DFT results

[transition-state theory on optB88-vdW//r2SCAN+rVV10] clean (111) surface of platinum, tricarbonyl(trimethylenemethane)ruthenium adsorbed on a full inhibitor layer of aniline (bound by aniline → aniline*; 1.8 per nm²), 1.67 nm² surface unit cell (remark: not checked against measurements; it binds more strongly between the inhibitors; rates may be too high at low temperature; with estimated vibrations): Ea(molecular desorption, 250 °C) in the Arrhenius rate law = 0.67 eV, log10 of the molecular desorption rate constant in s⁻¹ at 150 °C = 9.5, log10 of the molecular desorption rate constant in s⁻¹ at 250 °C = 11.1, log10 of the molecular desorption rate constant in s⁻¹ at 350 °C = 12.1
[transition-state theory on r2SCAN+rVV10] OH-terminated amorphous SiO2 (4.1 OH nm⁻²), tricarbonyl(trimethylenemethane)ruthenium adsorbed on a full inhibitor layer of acetic acid (bound by AcOH + OH* → C2H3O2* + H2O; 3.4 per nm²), 1.45 nm² surface unit cell (remark: not checked against measurements; one patch of a glass that a learned potential made; the slab has a lower form; with estimated vibrations): Ea(molecular desorption, 250 °C) in the Arrhenius rate law = 0.50 eV, log10 of the pre-exponential factor for molecular desorption in s⁻¹ at 250 °C = 17.6, log10 of the molecular desorption rate constant in s⁻¹ at 150 °C = 11.6, log10 of the molecular desorption rate constant in s⁻¹ at 250 °C = 12.8
[transition-state theory on r2SCAN+rVV10] OH-terminated amorphous Al2O3 (7.2 OH nm⁻²), AsH3 adsorbed, 1.11 nm² surface unit cell (remark: not checked against measurements; one patch of a glass that a learned potential made; the slab has a lower form): Ea(molecular desorption, 250 °C) in the Arrhenius rate law = 0.28 eV, log10 of the pre-exponential factor for molecular desorption in s⁻¹ at 250 °C = 15.0, log10 of the molecular desorption rate constant in s⁻¹ at 150 °C = 11.6, log10 of the molecular desorption rate constant in s⁻¹ at 250 °C = 12.2, log10 of the molecular desorption rate constant in s⁻¹ at 350 °C = 12.7, log10 of the molecular desorption rate constant in s⁻¹ at 450 °C = 13.0
[transition-state theory on r2SCAN+rVV10] OH/NH-covered β-Si3N4(0001), with 6.0 OH nm⁻² and 6.0 NH nm⁻², tris(acetylacetonato)ruthenium adsorbed, 1.50 nm² surface unit cell (remark: not checked against measurements; a lower, reacted state exists; the slab has a lower form): Ea(molecular desorption, 250 °C) in the Arrhenius rate law = 0.88 eV, log10 of the pre-exponential factor for molecular desorption in s⁻¹ at 250 °C = 19.9, log10 of the molecular desorption rate constant in s⁻¹ at 150 °C = 9.3, log10 of the molecular desorption rate constant in s⁻¹ at 250 °C = 11.3, log10 of the molecular desorption rate constant in s⁻¹ at 350 °C = 12.7
[transition-state theory on r2SCAN+rVV10] OH-terminated amorphous TiO2 (4.1 OH nm⁻²), H2O adsorbed on a full inhibitor layer of butanethiol (bound by BuSH + OH* → C4H9S* + H2O; 2.7 per nm²), 1.46 nm² surface unit cell (remark: this method missed its lab check on layers' densities and losses; one patch of a glass that a learned potential made): Ea(molecular desorption, 250 °C) in the Arrhenius rate law = 0.76 eV, log10 of the pre-exponential factor for molecular desorption in s⁻¹ at 250 °C = 15.9, log10 of the molecular desorption rate constant in s⁻¹ at 150 °C = 6.8, log10 of the molecular desorption rate constant in s⁻¹ at 250 °C = 8.6, log10 of the molecular desorption rate constant in s⁻¹ at 350 °C = 9.7, log10 of the molecular desorption rate constant in s⁻¹ at 450 °C = 10.5
[transition-state theory on optB88-vdW//r2SCAN+rVV10] clean (110) surface of tungsten, MoCl5 adsorbed on a full inhibitor layer of ethanol (bound by EtOH → C2H5O* + ½ H2; 6.7 per nm²), less one molecule per cell,, 1.48 nm² surface unit cell (remark: not checked against measurements; each molecule is taken to wait as the bound ion; it binds more strongly between the inhibitors; the adsorbed precursor is ionized, so this holds only at about one per cell; the reference layer relaxed to a lower form; with estimated vibrations): Ea(molecular desorption, 400 °C) in the Arrhenius rate law = 1.85 eV, log10 of the molecular desorption rate constant in s⁻¹ at 250 °C = -1.0, log10 of the molecular desorption rate constant in s⁻¹ at 400 °C = 3.0, log10 of the molecular desorption rate constant in s⁻¹ at 550 °C = 5.5
[transition-state theory on HSE06-D3(BJ)//r2SCAN+rVV10] hydroxylated monoclinic ZrO2(-111) with 4.5 bridging OH nm⁻², MoO2Cl2 adsorbed on a full inhibitor layer of trimethoxy(propyl)silane (bound by Si(nPr)(OMe)3 + H* → SiC5H13O2* + CH4O; 2.3 per nm²), less one molecule per cell,, 1.33 nm² surface unit cell (remark: not checked against measurements; with estimated vibrations): Ea(molecular desorption, 400 °C) in the Arrhenius rate law = 2.62 eV, log10 of the molecular desorption rate constant in s⁻¹ at 250 °C = -6.6, log10 of the molecular desorption rate constant in s⁻¹ at 400 °C = -1.0, log10 of the molecular desorption rate constant in s⁻¹ at 550 °C = 2.6
[transition-state theory on HSE06-D3(BJ)//r2SCAN+rVV10] OH-terminated amorphous HfO2 (6.7 OH nm⁻²), thiophene adsorbed, 1.19 nm² surface unit cell (remark: not checked against measurements; one patch of a glass that a learned potential made): Ea(molecular desorption, 250 °C) in the Arrhenius rate law = 0.86 eV, log10 of the molecular desorption rate constant in s⁻¹ at 150 °C = 5.7, log10 of the molecular desorption rate constant in s⁻¹ at 250 °C = 7.6, log10 of the molecular desorption rate constant in s⁻¹ at 350 °C = 9.0, log10 of the molecular desorption rate constant in s⁻¹ at 450 °C = 9.9
[transition-state theory on rev-vdW-DF2//r2SCAN+rVV10] OH-terminated amorphous Ta2O5 (4.7 OH nm⁻²), tricarbonyl(trimethylenemethane)ruthenium adsorbed on a full inhibitor layer of acetylacetone (enol) (bound by Hacac + OH* → C5H7O2* + H2O; 3.1 per nm²), less one molecule per cell,, 1.27 nm² surface unit cell (remark: not checked against measurements; one patch of a glass that a learned potential made; the slab has a lower form; with estimated vibrations): Ea(molecular desorption, 250 °C) in the Arrhenius rate law = 0.66 eV, log10 of the molecular desorption rate constant in s⁻¹ at 150 °C = 9.6, log10 of the molecular desorption rate constant in s⁻¹ at 250 °C = 11.2, log10 of the molecular desorption rate constant in s⁻¹ at 350 °C = 12.2
[transition-state theory on rev-vdW-DF2//r2SCAN+rVV10] bare TiN(100), ZrCl4 adsorbed, 1.16 nm² cell (remark: not checked against measurements): Ea(molecular desorption, 250 °C) in the Arrhenius rate law = 3.27 eV, log10 of the molecular desorption rate constant in s⁻¹ at 150 °C = -20.5, log10 of the molecular desorption rate constant in s⁻¹ at 250 °C = -13.0, log10 of the molecular desorption rate constant in s⁻¹ at 350 °C = -8.0, log10 of the molecular desorption rate constant in s⁻¹ at 450 °C = -4.3
[transition-state theory on r2SCAN+rVV10] clean (110) surface of molybdenum, 1,2,4-triazole adsorbed, 1.12 nm² surface unit cell: Ea(molecular desorption, 250 °C) in the Arrhenius rate law = 2.39 eV, log10 of the pre-exponential factor for molecular desorption in s⁻¹ at 250 °C = 18.5, log10 of the molecular desorption rate constant in s⁻¹ at 150 °C = -9.9, log10 of the molecular desorption rate constant in s⁻¹ at 250 °C = -4.5, log10 of the molecular desorption rate constant in s⁻¹ at 350 °C = -0.8, log10 of the molecular desorption rate constant in s⁻¹ at 450 °C = 1.8
[transition-state theory on r2SCAN+rVV10] bare Cu(111), RuO4 adsorbed on a full inhibitor layer of pyridine (bound by pyridine → C5H4N* + ½ H2; 4.7 per nm²), less one molecule per cell,, 1.48 nm² cell (remark: not checked against measurements; with estimated vibrations): Ea(molecular desorption, 250 °C) in the Arrhenius rate law = 3.62 eV, log10 of the pre-exponential factor for molecular desorption in s⁻¹ at 250 °C = 17.0, log10 of the molecular desorption rate constant in s⁻¹ at 150 °C = -26.1, log10 of the molecular desorption rate constant in s⁻¹ at 250 °C = -17.8, log10 of the molecular desorption rate constant in s⁻¹ at 350 °C = -12.2